We ran PW91 on ScTaC₂ in P6₃/mmc and found that its density of electronic states g(E) within roughly 0.2 eV on either side of the Fermi level is 0.153 states/eV per atom.
When bcc tungsten is calculated with DFT (LDA), the density of electronic states g(E) within roughly 0.2 eV on either side of the Fermi level is 0.461 states/eV per atom, the Fermi velocity averaged over the Fermi surface is 8.326 10⁵ m/s, the G_H is 163.2 GPa, the modulus of elasticity (Hill average) is 422.8 GPa, the C11 is 581.5 GPa and the C12 is 226.1 GPa. When it is measured, the shear modulus is 150 GPa, the Young's modulus is 400 GPa (wire), the C11 is 533 GPa (bcc) and the C12 is 204.53 GPa (bcc, single crystal, 300 K, adiabatic).
When Cu₂TlTe₂ in I4/mmm ((001) plane strained biaxially by +1%) is calculated with DFT (LDA), the density of electronic states g(E) within roughly 0.2 eV on either side of the Fermi level is 0.364 states/eV per atom.
We ran DFT-PBE on a sheet of V₃GeSe₈ (both in-plane lattice constants changed by +4.8%) and found that its density of electronic states g(E) within roughly 0.2 eV on either side of the Fermi level is 0.644 states/eV per atom, its spin polarization P close to the Fermi level is 22.16 %, its maximum spin magnetic moment on a single atom is 0.921 μB, its E_strain is 33.45 meV atom⁻¹ and its average in-plane stress (tensile positive) is 2.862 N/m.
We ran r²SCAN+rVV10 on MoVS4 in P-6m2 and found that its density of electronic states g(E) within roughly 0.2 eV on either side of the Fermi level is 0.120 states/eV per atom, its spin polarization P close to the Fermi level is -51.55 % and its maximum spin magnetic moment on a single atom is 0.999 μB.
We ran DFT-PBE on TaVSiGe in Pmm2 and found that its density of electronic states g(E) within roughly 0.2 eV on either side of the Fermi level is 0.492 states/eV per atom.
We ran DFT-PBEsol on TaWO₄ in Cmmm and found that its density of electronic states g(E) within roughly 0.2 eV on either side of the Fermi level is 0.438 states/eV per atom.
When BAlSb₂ in R3m ((0001) biaxial strain, ε_∥ = +1%, ε_⊥ = 0) is calculated with vdW-DF-C09 (remark: doubtful: the average over energy may be far from the value at the Fermi level itself, and can even change the other way), the density of electronic states g(E) within roughly 0.2 eV on either side of the Fermi level is 0.034 states/eV per atom.